Computed values

According to r²SCAN+SOC, intermetallic Ta3Rh in Cmcm has an E_f of -0.23 eV per atom.
According to evGW0@r²SCAN, indium gallium phosphide (In6GaP7) in R3 has a calculated minimum direct energy gap of 1.531 eV.
At the hybrid DFT (HSE06) level, intermetallic RuAl2 in Fm-3m shows a cell volume per atom of 16.3 Å^3/atom.
At the vdW-DF2 level, intermetallic CoIr4Zn in P4/mmm shows a net magnetization of 0.22 μB/atom.
At the MEAM (force field) level, intermetallic Co4Fe3Ni in P-4m2 shows a cell volume per atom of 11.4 Å^3/atom.
At the PET-OMAD-S (machine-learned potential) level, sodium tin antimonide (NaSnSb) in P63mc shows an E_f of -0.25 eV per atom.
According to DFT (PBEsol), zirconium molybdenum tin sulfide (ZrMoSn2S8) in C2/m has a cell volume per atom of 22.3 Å^3/atom.
At the DFT (PBEsol) level, Pt2CoPdNi4Si4 in Amm2 shows an average DOS within approximately ±0.4 eV of the Fermi level of 0.352 states/eV per atom and a ΔE vs. I4mm order of -5.818 meV/atom.
According to hybrid DFT (HSE06), lithium bismuth niobium oxide (LiBi4Nb3O14) in C2/c (under +4.5% shear between [001] and [010]) has a CBM effective mass of 1.23 m₀.
At the DFT (PBEsol) level, Hg4SnS4Te in R3m shows a D_calc of 8.781 g/cm³, a mean nearest-neighbour (NN) spacing of 2.743 Å, an a-axis length of 3.986 Å, a lattice parameter c of 48.52 Å and a mean Hg-site bond distance (CN = 6) of 2.805 Å.
At the v2-sregTM level, SO3 in P21/c (ε_[001] = -1%, uniaxial) shows a calculated minimum direct energy gap of 5.787 eV.
At the WC level, copper aluminum oxide (CuAl2O4) in Fd-3m (ε_[001] = +1%, uniaxial) shows an average DOS within approximately ±0.4 eV of the Fermi level of 0.478 states/eV per atom, a spin polarization P close to the Fermi level of -67.27 % and a largest single-site spin moment (m_max) of 0.618 μB.